Q: What does HSE give for trirutile-type Li2TiF6 (+2.4% equibiaxial strain in (100)) (remark: doubtful: the cell may not be fully relaxed)?
A: The computed lowest direct band-gap energy E_dir is 6.700 eV.